Calculated properties

Cu3Au-type MnPt3, (311)-oriented surface, d_slab = 7.0 Å / SevenNet-0 (machine-learned potential) / surface energy 1.8 J/m²
RhPtCu4 (P4/mmm), (101)-oriented surface, d_slab = 10.5 Å / WC (remark: doubtful: it includes the strain energy of another functional's geometry) / surface energy 2.1 J/m²
TaNb2C2 (R-3m), (11-20)-oriented surface, d_slab = 7.8 Å / PBEsol / surface energy 3.5 J/m²
BaSiSe3 (C2/m), (001)-oriented surface, d_slab = 5.3 Å / rev-vdW-DF2 (remark: doubtful: it includes the strain energy of another functional's geometry) / surface energy 0.2 J/m²
Cu3In (I4/mmm), (100) surface, 5.7 Å film / MACE-MPA-0 (machine-learned potential) / surface energy 1.1 J/m²
Y4N3 (R-3m), (11-20)-oriented surface, d_slab = 6.9 Å / PBEsol / surface energy 1.8 J/m²
AgSn2Se3 (Immm), (010)-oriented surface, d_slab = 8.6 Å / LDA (remark: doubtful: it includes the strain energy of another functional's geometry) / surface energy 0.5 J/m²
Sr2SiF8 (C2/m), (001) surface, 4.4 Å film / r²SCAN / surface energy 0.4 J/m²
Au3Sn2Ge2 (C2/m), (001)-oriented surface, d_slab = 12.5 Å / rev-vdW-DF2 (remark: doubtful: it includes the strain energy of another functional's geometry) / surface energy 0.8 J/m²
ZrTiGe (I4/mmm), (001)-oriented surface, d_slab = 7.4 Å / optB88-vdW (remark: doubtful: it includes the strain energy of another functional's geometry) / surface energy 1.9 J/m²
CaRu2Ga3 (Cmcm), (110) surface, 12.1 Å film / HSE06 (remark: doubtful: it includes the strain energy of another functional's geometry) / surface energy 1.4 J/m²
wurtzite LiBr (P63mc), (10-10) surface, 3.6 Å film / PET-OMAD-S (machine-learned potential) / surface energy 0.2 J/m²
Y2PdGe2 (P4/mbm), (100) surface, 13.5 Å film / r²SCAN+SOC / surface energy 1.3 J/m²
BaNiGa3 (I4mm), (100)-oriented surface, d_slab = 4.4 Å / GAM (remark: doubtful: it includes the strain energy of another functional's geometry) / surface energy 0.7 J/m²
LaGa2Si2 (P-3m1), (10-11)-oriented surface, d_slab = 13.0 Å / r²SCAN / surface energy 1.0 J/m²
U2TlSe6 (Immm), (100)-oriented surface, d_slab = 7.8 Å / SevenNet-0 (machine-learned potential) / surface energy 0.6 J/m²
Sc4SbTe3 (I4/mmm), (100)-oriented surface, d_slab = 8.7 Å / PBEsol / surface energy 0.5 J/m²
Ba8La (I4/mmm), (100)-oriented surface, d_slab = 6.3 Å / WC (remark: doubtful: it includes the strain energy of another functional's geometry) / surface energy 0.6 J/m²
PrAlO3 (R-3c), (11-20) surface, 5.3 Å film / MACE-MPA-0 (machine-learned potential) / surface energy 1.1 J/m²
CaBi (P4/mmm), (110)-oriented surface, d_slab = 7.9 Å / HSE06 (remark: doubtful: it includes the strain energy of another functional's geometry) / surface energy 0.5 J/m²
ScBi3S6 (P2_1/m), (001)-oriented surface, d_slab = 11.0 Å / HSE06 (remark: doubtful: it includes the strain energy of another functional's geometry) / surface energy 0.2 J/m²
MgHfPt2Sb2 (I-42d), (110)-oriented surface, d_slab = 11.1 Å / HISS (remark: doubtful: it includes the strain energy of another functional's geometry) / surface energy 1.4 J/m²
TlNi3O6 (C2/m), (010)-oriented surface, d_slab = 8.4 Å / PBEsol / surface energy 1.1 J/m²
YCo4Sn2Ge4 (I-42m), (100) surface, 9.8 Å film / PBEsol / surface energy 1.6 J/m²
TaPt2Se3Te3 (Cm), (010)-oriented surface, d_slab = 3.8 Å / r²SCAN / surface energy 0.3 J/m²
ordered Sn0.5Ge0.25Si0.25O2 (Imm2), (010)-oriented surface, d_slab = 9.7 Å / PBEsol / surface energy 1.0 J/m²
ZrMoN (P4/nmm), (100)-oriented surface, d_slab = 4.8 Å / HSE06 (remark: doubtful: it includes the strain energy of another functional's geometry) / surface energy 3.2 J/m²
Al2BP2As (P3m1), (11-20)-oriented surface, d_slab = 5.5 Å / TM (remark: doubtful: it includes the strain energy of another functional's geometry) / surface energy 1.0 J/m²
HfPtSi (P21/m), (010) surface, 5.8 Å film / rev-vdW-DF2 (remark: doubtful: it includes the strain energy of another functional's geometry) / surface energy 2.6 J/m²
BeHgS2 (I-42d), (110)-oriented surface, d_slab = 5.8 Å / PBEsol / surface energy 0.5 J/m²
Ir4CuGa3 (I4/mmm), (100)-oriented surface, d_slab = 10.6 Å / HSE06 (remark: doubtful: it includes the strain energy of another functional's geometry) / surface energy 2.0 J/m²
TiNbSb (P4/nmm), (001)-oriented surface, d_slab = 17.6 Å / optB86b-vdW (remark: doubtful: it includes the strain energy of another functional's geometry) / surface energy 3.0 J/m²